We ran ωB97M-V/C-PCM//B3LYP-D4 on NH2OH-induced Ti-O bond rupture in the Ti(OH)3-OTi(OH)3 cluster model of TiO2 in aqueous media with the reagent's O as the donor atom (1 M etchant, +3 explicit H2O, direct reaction, no adduct formed) (remark: this method missed its lab check; includes the metal's uptake of water; the metal may hold too few waters; forms with a further bridge, which can be much lower, were left out) and found that its Gibbs energy change ΔG for forming the prereaction complex from the separated reactants at 25 °C is 0.7 kJ/mol and its ΔG_PC relative to isolated reactants (T = 25 °C) is 43.9 kJ/mol.
When aq. HOCl oxidation of Ge(SiH3)(OH)2-SiH3 (Ge-Si bond, SiGe cluster model) (3 additional explicit water molecules, 1 M etchant, stepwise oxidation) is calculated with ωB97M-V/C-PCM//B3LYP-D4 (remark: this method missed its lab check), the Gibbs energy change ΔG for forming the prereaction complex from the separated reactants at 25 °C is 13.4 kJ/mol, the ΔG‡(TS1) relative to separated reactants (Si–O formation + 2 H transfers, 25 °C) is 66.8 kJ/mol, the ΔG for forming the first intermediate from the separated reactants at 25 °C, prior to bond cleavage is 43.4 kJ/mol, the Gibbs energy of the second intermediate relative to the separated reactants (with the bond whole, 25 °C) is 26.3 kJ/mol, the Gibbs energy of the third transition state relative to the separated reactants (Ge-O forms, Ge-Si breaks and O-Cl breaks, 25 °C) is 66.6 kJ/mol and the ΔG_PC relative to isolated reactants (T = 25 °C) is -374.6 kJ/mol.
When hydrolytic cleavage of the boron–nitrogen bond of the SiBN model compound B(OH)2-NHSiH3 facilitated by aqueous H3PO4 (microsolvated by 3 extra waters, 1 mol/L etchant, associative route) is calculated with ωB97M-V/C-PCM//B3LYP-D4 (remark: this method missed its lab check), the Gibbs energy change ΔG for forming the prereaction complex from the separated reactants at 25 °C is 28.0 kJ/mol, the free energy of the B–O bond-forming transition state TS1 relative to the isolated reactants at 25 °C is 72.3 kJ/mol, the Gibbs energy change from the separated reactants to the first intermediate (adduct) at 25 °C is 40.4 kJ/mol, the Gibbs free energy of the second intermediate (adduct) relative to the separated reactants at 25 °C is 17.3 kJ/mol, the ΔG‡ for B-N bond cleavage via TS3 measured from the separated reactants at 25 °C is 30.8 kJ/mol and the ΔG_PC relative to isolated reactants (T = 25 °C) is -17.7 kJ/mol.
When the Si–C bond-breaking reaction between H2O and the organosilicate low-k model compound Si(OSiH3)2(OH)-CH3 in the aqueous phase (associative mechanism, in pure water, 3 extra water molecules treated explicitly) is calculated with r2SCAN-D4/SMD//B3LYP-D4 (remark: this method missed its lab check), the Gibbs energy change ΔG for forming the prereaction complex from the separated reactants at 25 °C is 11.7 kJ/mol, the ΔG‡(TS1) relative to separated reactants (Si–O formation + 2 H transfers, 25 °C) is 95.7 kJ/mol, the Gibbs free energy of the intermediate (adduct) relative to the separated reactants at 25 °C is 96.5 kJ/mol, the ΔG_TS2 relative to the free reactants (Si-C breaking with H transfer, T = 25 °C) is 183.9 kJ/mol and the ΔG_PC relative to isolated reactants (T = 25 °C) is -76.0 kJ/mol.
When HF2⁻-mediated Si–O bond breaking with NH4⁺ participation in the SiO2 model compound Si(OSiH3)2(OH)-OSiH3 in water (extra explicit H2O: 3, etchant: 1 mol/L, preassociated, mechanism: associative) is calculated with LC-ωPBE-D3(BJ)/SMD//B3LYP-D4 (remark: this method missed its lab check), the Gibbs energy change ΔG for forming the prereaction complex from the separated reactants at 25 °C is 20.7 kJ/mol, the free energy of the Si–F bond-forming transition state TS1 relative to the isolated reactants at 25 °C is 61.0 kJ/mol, the Gibbs energy change from the separated reactants to the first intermediate (adduct) at 25 °C is 41.1 kJ/mol, the Gibbs free energy of the second transition state (H transfer) relative to the separated reactants at 25 °C is 45.6 kJ/mol, the Gibbs free energy of the second intermediate (adduct) relative to the separated reactants at 25 °C is 42.3 kJ/mol and the ΔG‡ for Si-O bond cleavage via TS3 measured from the separated reactants at 25 °C is 54.0 kJ/mol.
We ran ωB97M-V/C-PCM//B3LYP-D4 on the aqueous reaction Si(OH)2NH(SiH2NH)2 (ring cluster model of silicon nitride) + HF2⁻ with Si–N cleavage at Si(OH)2-NH (microsolvated by 3 extra waters, 1 mol/L etchant, associative route) (remark: this method missed its lab check) and found that its Gibbs energy change ΔG for forming the prereaction complex from the separated reactants at 25 °C is 12.9 kJ/mol, its free energy of the Si–F bond-forming transition state TS1 relative to the isolated reactants at 25 °C is 67.0 kJ/mol, its Gibbs free energy of the intermediate (adduct) relative to the separated reactants at 25 °C is 15.9 kJ/mol, its ΔG_TS2 relative to the free reactants (Si-N breaking, T = 25 °C) is 12.5 kJ/mol and its ΔG_PC relative to isolated reactants (T = 25 °C) is -36.1 kJ/mol.
When NH2O⁻ attack on a SiF3-OSiH3 cluster representing SiO2 with Si–O bond rupture in aqueous medium (microsolvated by 3 extra waters, 1 mol/L etchant, associative route) is calculated with r2SCAN-D4/SMD//B3LYP-D4 (remark: this method missed its lab check), the Gibbs energy change ΔG for forming the prereaction complex from the separated reactants at 25 °C is 42.4 kJ/mol, the Gibbs energy change from the separated reactants to the first intermediate (adduct) at 25 °C is -43.2 kJ/mol, the G(TS2) − G(separated reactants) for the Si–O bond-forming and H-transfer step at 25 °C is -24.7 kJ/mol, the Gibbs free energy of the second intermediate (adduct) relative to the separated reactants at 25 °C is -83.3 kJ/mol, the ΔG‡ for Si-N bond cleavage via TS3 measured from the separated reactants at 25 °C is -52.4 kJ/mol and the Int3 adduct free energy vs. free reactants (25 °C) is -80.5 kJ/mol.
When the aqueous cleavage of the Si-F bond of Si(OSiH3)2(OH)-F (a cluster model of fluorinated SiO2) by acid hydrolysis with H3O⁺ (microsolvated by 3 extra waters, 1 mol/L etchant, associative route) is calculated with LC-ωPBE-D3(BJ)/SMD//B3LYP-D4 (remark: this method missed its lab check; probably too high, as the hydronium must stay beside the bond), the Gibbs energy change ΔG for forming the prereaction complex from the separated reactants at 25 °C is 37.5 kJ/mol, the free energy of the Si–O bond-forming transition state TS1 relative to the isolated reactants at 25 °C is 70.4 kJ/mol, the Gibbs free energy of the intermediate (adduct) relative to the separated reactants at 25 °C is 65.3 kJ/mol, the Gibbs free energy ΔG at 25 °C of the second transition state, in which the Si–F bond breaks and H is transferred, referenced to infinitely separated reactants is 92.3 kJ/mol and the ΔG_PC relative to isolated reactants (T = 25 °C) is 63.9 kJ/mol.
We ran LC-ωPBE-D3(BJ)/SMD//B3LYP-D4 on the cleavage of the Si–O bond by H3PO4 in water for the SiF3-OGe(OH)3 cluster model of oxidized SiGe (microsolvated by 3 extra waters, 1 mol/L etchant, associative route) (remark: this method missed its lab check) and found that its Gibbs energy change ΔG for forming the prereaction complex from the separated reactants at 25 °C is 21.0 kJ/mol, its Gibbs energy change from the separated reactants to the first intermediate (adduct) at 25 °C is 7.4 kJ/mol, its ΔG_TS2 relative to the free reactants (Si-O bond forming, T = 25 °C) is 21.5 kJ/mol, its Gibbs free energy of the second intermediate (adduct) relative to the separated reactants at 25 °C is 8.2 kJ/mol, its ΔG‡ for H transfer via TS3 measured from the separated reactants at 25 °C is 22.4 kJ/mol and its Int3 adduct free energy vs. free reactants (25 °C) is 16.3 kJ/mol.
We ran ωB97M-V/SMD//B3LYP-D4 on aqueous Hf-O scission with H2O2 as the etching species (no O-O cleavage, Hf(OH)2F-OHf(OH)3 cluster for HfO2) (with 3 extra explicit water molecules and 1 M etchant, route where the new group first attaches to the metal) (remark: this method missed its lab check; includes the metal's uptake of water; the metal may hold too few waters; forms with a further bridge, which can be much lower, were left out) and found that its Gibbs energy change ΔG for forming the prereaction complex from the separated reactants at 25 °C is -59.2 kJ/mol, its free-energy difference at 25 °C (first intermediate, with the bond intact and a non-water entering group attached to the metal, minus separated reactants) is -80.8 kJ/mol, its G_rel of intermediate 2 after coordination of a new non-water ligand to the metal and before bond cleavage (25 °C, reference: separated reactants) is -120.0 kJ/mol, its Gibbs energy ΔG of transition state 3 (involving 2 hydrogen transfers) at 25 °C referenced to the reactants at infinite separation is -62.4 kJ/mol, its G_rel of intermediate 3 (bond intact, new non-H2O ligand on metal, zero at separated reactants, 25 °C) is -64.9 kJ/mol and its Gibbs energy of the fourth intermediate relative to the separated reactants (with the bond whole and a new group other than water on the metal, 25 °C) is -65.1 kJ/mol.
We ran LC-ωPBE-D3(BJ)/SMD//B3LYP-D4 on the aqueous cleavage of the Hf-O bond of Hf(OH)3-OHf(OH)3 (a cluster model of HfO2) by water (helped by NH3) (3 further explicit waters, etchant at 1 mol/L, hydrolysis) (remark: this method missed its lab check; includes the metal's uptake of water; the metal may hold too few waters; forms with a further bridge, which can be much lower, were left out) and found that its Gibbs energy change ΔG for forming the prereaction complex from the separated reactants at 25 °C is -129.1 kJ/mol, its relative Gibbs free energy of the Hf–O cleavage TS at 25 °C (separated reactants = 0) is -70.2 kJ/mol and its ΔG_PC relative to isolated reactants (T = 25 °C) is -74.1 kJ/mol.
When the reaction of TaO(OH)2-NHTaO(OH)2 (a model cluster for the oxidized tantalum nitride surface) with H2O2 in water that breaks the Ta–N bond without O–O cleavage (with 3 extra explicit water molecules and 1 M etchant, route where the new group first attaches to the metal) is calculated with PBE0-D3(BJ)/SMD//B3LYP-D4 (remark: this method missed its lab check; includes the metal's uptake of water; the metal may hold too few waters; forms with a further bridge, which can be much lower, were left out), the Gibbs energy change ΔG for forming the prereaction complex from the separated reactants at 25 °C is -67.1 kJ/mol, the free energy of the Ta–O bond-forming transition state TS1 relative to the isolated reactants at 25 °C is -63.0 kJ/mol, the free-energy difference at 25 °C (first intermediate, with the bond intact and a non-water entering group attached to the metal, minus separated reactants) is -70.1 kJ/mol, the G_rel of the 2nd TS (2 H transfers, T = 25 °C, zero at isolated reactants) is -69.5 kJ/mol, the G_rel of intermediate 2 after coordination of a new non-water ligand to the metal and before bond cleavage (25 °C, reference: separated reactants) is -77.4 kJ/mol and the ΔG_PC relative to isolated reactants (T = 25 °C) is -117.5 kJ/mol.
We ran LC-ωPBE-D3(BJ)/SMD//B3LYP-D4 on breaking of the Si–O bond in the SiO2 model compound Si(OH)2F-OSiH3 by ethanoic acid under aqueous conditions (microsolvated by 3 extra waters, 1 mol/L etchant, associative route) (remark: this method missed its lab check) and found that its Gibbs energy change ΔG for forming the prereaction complex from the separated reactants at 25 °C is 14.7 kJ/mol, its Gibbs energy change from the separated reactants to the first intermediate (adduct) at 25 °C is 49.3 kJ/mol, its Gibbs free energy of the second intermediate (adduct) relative to the separated reactants at 25 °C is 67.9 kJ/mol, its ΔG‡ for Si-O bond cleavage via TS3 measured from the separated reactants at 25 °C is 82.7 kJ/mol and its ΔG_PC relative to isolated reactants (T = 25 °C) is 48.1 kJ/mol.
We ran ωB97M-V/C-PCM//B3LYP-D4 on the aqueous cleavage of the Si-C bond of SiF3-CH3 (a cluster model of a low-k organosilicate) by OH⁻ (3 further explicit waters, etchant at 1 mol/L, associative path) (remark: this method missed its lab check) and found that its Gibbs energy change ΔG for forming the prereaction complex from the separated reactants at 25 °C is 40.0 kJ/mol, its activation free energy ΔG‡ from the isolated reactants to TS1 at 25 °C (H transfer with formation of the Si-O bond) is 39.9 kJ/mol, its Gibbs free energy of the intermediate (adduct) relative to the separated reactants at 25 °C is -49.4 kJ/mol, its Gibbs energy of the second transition state relative to the separated reactants (Si-O forms, Si-C breaks and H transfer, 25 °C) is 86.2 kJ/mol and its ΔG_PC relative to isolated reactants (T = 25 °C) is -156.5 kJ/mol.
When OH⁻ attack on a Sn(OH)3-OSn(OH)3 cluster representing SnO2 with Sn–O bond rupture in aqueous medium (no further explicit waters, etchant at 1 mol/L, hydrolysis) is calculated with ωB97M-V/SMD//B3LYP-D4 (remark: this method missed its lab check; includes the metal's uptake of water; the metal may hold too few waters; with so few waters the separated reactants lie too high, so the etchant seems too reactive; forms with a further bridge, which can be much lower, were left out), the Gibbs energy change ΔG for forming the prereaction complex from the separated reactants at 25 °C is -122.7 kJ/mol, the relative Gibbs free energy of the Sn–O cleavage TS at 25 °C (separated reactants = 0) is -23.8 kJ/mol and the ΔG_PC relative to isolated reactants (T = 25 °C) is -36.5 kJ/mol.
We ran LC-ωPBE-D3(BJ)/SMD//B3LYP-D4 on the aqueous cleavage of the Si-O bond of Si(CH3)3-OSi(OH)3 (a cluster model of a silylated oxide or low-k film) by HF with HCl (3 further explicit waters, etchant at 1 mol/L, its parts already together, direct path with no adduct) (remark: this method missed its lab check) and found that its Gibbs energy change ΔG for forming the prereaction complex from the separated reactants at 25 °C is 14.9 kJ/mol, its free energy of activation for Si–F bond formation with Si–O bond cleavage and 2 hydrogen transfers at 25 °C, measured from the isolated reactants is 95.3 kJ/mol and its ΔG_PC relative to isolated reactants (T = 25 °C) is 16.9 kJ/mol.
When the aqueous cleavage of the B-O bond of [B(OH)3-OSiH3]⁻ (a cluster model of borosilicate glass) by water (3 further explicit waters, in pure water, dissociative path) is calculated with ωB97M-V/C-PCM//B3LYP-D4 (remark: this method missed its lab check), the Gibbs energy change ΔG for forming the prereaction complex from the separated reactants at 25 °C is -7.2 kJ/mol, the Gibbs energy of the first transition state relative to the separated reactants (B-O breaks, 25 °C) is 30.3 kJ/mol, the ΔG of INT relative to isolated reactants at 25 °C (bond broken, vacated site empty) is -5.4 kJ/mol, the ΔG_TS2 relative to the free reactants (B-O bond forming, T = 25 °C) is 31.8 kJ/mol and the ΔG_PC relative to isolated reactants (T = 25 °C) is 7.1 kJ/mol.
When aq. Cl2 oxidation of Si(GeH3)(OH)2-GeH3 (Si-Ge bond, SiGe cluster model) (etchant conc. 1 M, single-step oxidation, 3 added explicit H₂O) is calculated with ωB97M-V/SMD//B3LYP-D4 (remark: this method missed its lab check), the Gibbs energy change ΔG for forming the prereaction complex from the separated reactants at 25 °C is 17.5 kJ/mol, the free energy of activation (ΔG‡) measured from the separate reactants for rupture of the Si-Ge and Cl-Cl bonds to give new Si-Cl and Ge-Cl bonds at 25 °C is 78.0 kJ/mol and the ΔG_PC relative to isolated reactants (T = 25 °C) is -361.0 kJ/mol.
We ran ωB97M-V/C-PCM//B3LYP-D4 on the aqueous cleavage of the Si-P bond of SiH2(OH)-PH2 (a cluster model of phosphorus-doped silicon) by water (associative mechanism, in pure water, 3 extra water molecules treated explicitly) (remark: this method missed its lab check) and found that its Gibbs energy change ΔG for forming the prereaction complex from the separated reactants at 25 °C is 17.5 kJ/mol, its ΔG‡(TS1) relative to separated reactants (Si–O formation + 3 H transfers, 25 °C) is 97.1 kJ/mol, its Gibbs free energy of the intermediate (adduct) relative to the separated reactants at 25 °C is 77.3 kJ/mol, its G_rel of the second TS (Si–P bond rupture with 3 H transfers, 25 °C, isolated reactants = 0) is 107.5 kJ/mol and its ΔG_PC relative to isolated reactants (T = 25 °C) is -64.2 kJ/mol.
When aqueous-phase OH⁻-induced scission of the silicon–nitrogen bond in SiH2(NH2)-NHSiH3 (a cluster representing hydrogen-rich nitride or polysilazane) (microsolvated by 3 extra waters, 1 mol/L etchant, associative route) is calculated with ωB97M-V/SMD//B3LYP-D4 (remark: this method missed its lab check), the Gibbs energy change ΔG for forming the prereaction complex from the separated reactants at 25 °C is 33.0 kJ/mol, the activation free energy ΔG‡ from the isolated reactants to TS1 at 25 °C (H transfer with formation of the Si-O bond) is 49.5 kJ/mol, the Gibbs free energy of the intermediate (adduct) relative to the separated reactants at 25 °C is 11.2 kJ/mol, the G_rel of the second TS (Si–N bond rupture with 2 H transfers, 25 °C, isolated reactants = 0) is 48.8 kJ/mol and the ΔG_PC relative to isolated reactants (T = 25 °C) is -26.5 kJ/mol.
We ran PBE0-D3(BJ)/SMD//B3LYP-D4 on the aqueous cleavage of the Si-O bond of Si(OH)2-O in the ring Si(OH)2O(SiH2O)4 (a cluster model of SiO2) by HF (microsolvated by 3 extra waters, 1 mol/L etchant, associative route) (remark: this method missed its lab check) and found that its Gibbs energy change ΔG for forming the prereaction complex from the separated reactants at 25 °C is 8.9 kJ/mol, its activation free energy ΔG‡ from the isolated reactants to TS1 at 25 °C (H transfer with formation of the Si-F bond) is 50.8 kJ/mol, its Gibbs free energy of the intermediate (adduct) relative to the separated reactants at 25 °C is 37.6 kJ/mol, its Gibbs free energy ΔG at 25 °C of the second transition state, in which the Si–O bond breaks and H is transferred, referenced to infinitely separated reactants is 42.4 kJ/mol and its ΔG_PC relative to isolated reactants (T = 25 °C) is 8.9 kJ/mol.
We ran r2SCAN-D4/SMD//B3LYP-D4 on the aqueous oxidation of the Si-Si bond of SiH3-SiH3 (a cluster model of silicon) by peracetic acid with HF (one-step oxidation mechanism, with 3 additional explicit waters, etchant as a preformed complex at 1 M) (remark: this method missed its lab check) and found that its Gibbs energy change ΔG for forming the prereaction complex from the separated reactants at 25 °C is 26.3 kJ/mol, its Gibbs energy of the transition state relative to the separated reactants (2 Si-O bonds form, Si-Si breaks, O-O breaks and 4 H transfers, 25 °C) is 79.4 kJ/mol and its ΔG_PC relative to isolated reactants (T = 25 °C) is -463.6 kJ/mol.
When the aqueous cleavage of the Ge-Si bond of Ge(OSiH3)3-SiH3 (a cluster model of SiGe under its native oxide) by water (3 further explicit waters, in pure water, direct path with no adduct) is calculated with ωB97M-V/SMD//B3LYP-D4 (remark: this method missed its lab check), the Gibbs energy change ΔG for forming the prereaction complex from the separated reactants at 25 °C is 24.6 kJ/mol, the activation free energy with respect to the isolated reactants at 25 °C (Ge–Si scission with Ge–O formation and H transfer) is 183.6 kJ/mol and the ΔG_PC relative to isolated reactants (T = 25 °C) is 9.5 kJ/mol.
When the aqueous cleavage of the In-N bond of In(OH)F(H2O)-NHIn(OH)2(H2O) (a cluster model of InN) by HF (3 further explicit waters, etchant at 1 mol/L, a path on which the metal first binds the new group) is calculated with LC-ωPBE-D3(BJ)/SMD//B3LYP-D4 (remark: this method missed its lab check; includes the metal's uptake of water; the metal may hold too few waters; forms with a further bridge, which can be much lower, were left out), the Gibbs energy change ΔG for forming the prereaction complex from the separated reactants at 25 °C is -49.9 kJ/mol, the free energy of TS1 (forming In-F, breaking In-O) relative to isolated reactants at 25 °C is -11.7 kJ/mol, the relative free energy of the pre-cleavage intermediate carrying a new non-aqua ligand on the metal (25 °C, sum of isolated reactants set to zero) is -57.5 kJ/mol, the Gibbs free energy ΔG at 25 °C of the second transition state, in which the In–N bond breaks and H is transferred, referenced to infinitely separated reactants is 4.1 kJ/mol and the ΔG_PC relative to isolated reactants (T = 25 °C) is -64.2 kJ/mol.
When the cleavage of the Ta–O bond by aqueous Cl⁻ in the TaO(OH)2-OTaO(OH)2 cluster model of Ta2O5 (with 3 extra explicit water molecules and 1 M etchant, route where the new group first attaches to the metal) is calculated with LC-ωPBE-D3(BJ)/SMD//B3LYP-D4 (remark: this method missed its lab check; includes the metal's uptake of water; the metal may hold too few waters; forms with a further bridge, which can be much lower, were left out), the Gibbs energy change ΔG for forming the prereaction complex from the separated reactants at 25 °C is -75.0 kJ/mol, the free energy of the Ta–Cl bond-forming transition state TS1 relative to the isolated reactants at 25 °C is -43.6 kJ/mol, the relative free energy of the pre-cleavage intermediate carrying a new non-aqua ligand on the metal (25 °C, sum of isolated reactants set to zero) is -67.8 kJ/mol, the ΔG_TS2 relative to the free reactants (Ta-O breaking, T = 25 °C) is -20.0 kJ/mol and the ΔG_PC relative to isolated reactants (T = 25 °C) is -31.4 kJ/mol.
We ran r2SCAN-D4/SMD//B3LYP-D4 on the aqueous Si(NH2)3-NHSi(CH3)3 + HF + H3O⁺ reaction (Si–N cleavage, SiCN cluster model) (extra explicit H2O: 3, etchant: 1 mol/L, preassociated, mechanism: associative) (remark: this method missed its lab check) and found that its Gibbs energy change ΔG for forming the prereaction complex from the separated reactants at 25 °C is -52.7 kJ/mol, its free energy of the Si–F bond-forming transition state TS1 relative to the isolated reactants at 25 °C is -28.4 kJ/mol, its Gibbs energy change from the separated reactants to the first intermediate (adduct) at 25 °C is -116.5 kJ/mol, its ΔG_TS2 relative to the free reactants (Si-O bond forming, T = 25 °C) is -64.4 kJ/mol, its Gibbs free energy of the second intermediate (adduct) relative to the separated reactants at 25 °C is -92.4 kJ/mol and its Gibbs energy ΔG of transition state 3 (involving 2 hydrogen transfers) at 25 °C referenced to the reactants at infinite separation is -88.5 kJ/mol.
We ran ωB97M-V/C-PCM//B3LYP-D4 on Ge-Ge bond oxidation by aqueous peracetic acid (Ge cluster model GeH2(OH)-GeH3) (3 additional explicit water molecules, 1 M etchant, stepwise oxidation) (remark: this method missed its lab check) and found that its Gibbs energy change ΔG for forming the prereaction complex from the separated reactants at 25 °C is 26.0 kJ/mol, its ΔG‡(TS1) relative to separated reactants (Ge–O formation + 4 H transfers, 25 °C) is 92.7 kJ/mol, its Gibbs free energy of the intermediate (adduct) relative to the separated reactants at 25 °C is 17.8 kJ/mol and its ΔG_PC relative to isolated reactants (T = 25 °C) is -354.0 kJ/mol.
We ran LC-ωPBE-D3(BJ)/SMD//B3LYP-D4 on the rupture of the Ge–H bond in GeH2(GeH3)-H (a cluster representing germanium) on reaction with HF2⁻ in aqueous medium (1 M etchant, +3 explicit H2O, direct reaction, no adduct formed) (remark: this method missed its lab check) and found that its Gibbs energy change ΔG for forming the prereaction complex from the separated reactants at 25 °C is 29.4 kJ/mol, its Gibbs energy of activation Δ‡G from separated reactants (germanium–fluorine bond formation, germanium–hydrogen bond cleavage and hydrogen transfer, T = 25 °C) is 138.5 kJ/mol and its ΔG_PC relative to isolated reactants (T = 25 °C) is 29.0 kJ/mol.
We ran ωB97M-V/C-PCM//B3LYP-D4 on the aqueous cleavage of the Zn-O bond of Zn(OH)(H2O)2-OIn(OH)2(H2O) (a cluster model of an oxide of In, Ga, Zn or Sn, such as IGZO or ITO) by HF2⁻ (3 further explicit waters, etchant at 1 mol/L, a path on which the metal first binds the new group) (remark: this method missed its lab check; includes the metal's uptake of water; the metal may hold too few waters; forms with a further bridge, which can be much lower, were left out) and found that its Gibbs energy change ΔG for forming the prereaction complex from the separated reactants at 25 °C is -42.5 kJ/mol, its free energy of the Zn–F bond-forming transition state TS1 relative to the isolated reactants at 25 °C is -6.9 kJ/mol, its free-energy difference at 25 °C (first intermediate, with the bond intact and a non-water entering group attached to the metal, minus separated reactants) is -48.4 kJ/mol, its ΔG_TS2 relative to the free reactants (Zn-F bond forming, T = 25 °C) is -30.2 kJ/mol, its G_rel of intermediate 2 after coordination of a new non-water ligand to the metal and before bond cleavage (25 °C, reference: separated reactants) is -45.1 kJ/mol and its ΔG‡ for Zn-O bond cleavage via TS3 measured from the separated reactants at 25 °C is -17.0 kJ/mol.
We ran r2SCAN-D4/SMD//B3LYP-D4 on the aqueous cleavage of the Si-Si bond of Si(OH)3-SiH2CH3 (a cluster model of carbon-doped silicon) by OH⁻ (microsolvated by 3 extra waters, 1 mol/L etchant, associative route) (remark: this method missed its lab check) and found that its Gibbs energy change ΔG for forming the prereaction complex from the separated reactants at 25 °C is -15.9 kJ/mol, its free energy of the Si–O bond-forming transition state TS1 relative to the isolated reactants at 25 °C is 30.0 kJ/mol, its Gibbs free energy of the intermediate (adduct) relative to the separated reactants at 25 °C is 21.0 kJ/mol, its ΔG(separated reactants → TS2) at 25 °C (H transfer with Si–Si bond breaking) is 42.6 kJ/mol and its ΔG_PC relative to isolated reactants (T = 25 °C) is -123.5 kJ/mol.
When aqueous acid attack by H3O⁺ on cluster-modeled GaN (Ga(OH)2(H2O)-NHGa(OH)2(H2O)) with hydrolytic Ga-N bond rupture (1 M etchant, +3 explicit H2O, hydrolytic cleavage) is calculated with ωB97M-V/SMD//B3LYP-D4 (remark: this method missed its lab check; includes the metal's uptake of water; the metal may hold too few waters; forms with a further bridge, which can be much lower, were left out), the Gibbs energy change ΔG for forming the prereaction complex from the separated reactants at 25 °C is -25.3 kJ/mol, the relative Gibbs free energy of the Ga–N cleavage TS at 25 °C (separated reactants = 0) is 39.5 kJ/mol and the ΔG_PC relative to isolated reactants (T = 25 °C) is -44.0 kJ/mol.
When the aqueous cleavage of the Si-Ge bond of Si(OSiH3)3-GeH3 (a cluster model of SiGe under its native oxide) by water (associative mechanism, in pure water, 3 extra water molecules treated explicitly) is calculated with PBE0-D3(BJ)/SMD//B3LYP-D4 (remark: this method missed its lab check), the Gibbs energy change ΔG for forming the prereaction complex from the separated reactants at 25 °C is 25.5 kJ/mol, the free energy of the Si–O bond-forming transition state TS1 relative to the isolated reactants at 25 °C is 56.2 kJ/mol, the Gibbs energy change from the separated reactants to the first intermediate (adduct) at 25 °C is 54.2 kJ/mol, the Gibbs free energy ΔG at 25 °C of the second transition state, in which the Si–Ge bond breaks and H is transferred, referenced to infinitely separated reactants is 94.9 kJ/mol, the ΔG(separated reactants → Int2) at 25 °C, with the bond cleaved and a new substituent on the central atom is 52.5 kJ/mol and the ΔG_PC relative to isolated reactants (T = 25 °C) is -72.2 kJ/mol.